First-principles data

Formula; Symmetry; Case; Theory; Result; experimental value
(001) Sc3Cu2AgSe6 surface; C2/m, No. 12; -; r²SCAN; ionisation energy 4.65 eV; -
GaNiTa; F-43m, No. 216; -; r²SCAN; V/N 15.4 Å³ per atom; -
hexagonal perovskite NiBaO3; -; -; r2SCAN+U; magnetic moment 0.00 μB/atom; -
SrAg2SiTe4; I-42m; -; r2SCAN+rVV10; ΔH_f -0.55 eV per atom; -
BiAsO3; Cc, No. 9; -; r2SCAN+D4; energy relative to the most stable decomposition products 19 meV/atom; -
(11-21) Au3Ag2Rb surface; P6/mmm, No. 191; -; r²SCAN; surface energy per unit area 0.62 J/m^2; -
NiSiO3; R-3, No. 148; temperature: 300, grain: 20; Boltzmann equation in PET-OMat, on a structure that the potential relaxed and DFT didn't; mean LTC in 20 nm grains at 300 K from Boltzmann transport calculations using a machine-learned force field 6.78 W/m·K; -
stannite Cu2ZnSiTe4; I-42m; -; HSE06; calculated E_g (direct) 1.11 eV; band gap = 1.47 eV (tetragonal)
SnZrO4; Pc, No. 7; -; r²SCAN; "modulus of elasticity in shear 85 GPa; elastic modulus 220 GPa"; -
ScAlCO; P3m1; -; r2SCAN+rVV10; "modulus of elasticity in shear 129 GPa; elastic modulus 314 GPa"; -
NbO2I; Ama2, No. 40; -; r2SCAN, static, by perturbation theory; "static Kurtz–Perry effective NLO coefficient d_KP 11.36 pm/V; max. static d_eff (all polarizations parallel) 27.07 pm/V"; -
CdMg6K7H8F13; P-4m2, No. 115; -; r²SCAN; V/N 12.9 Å³ per atom; -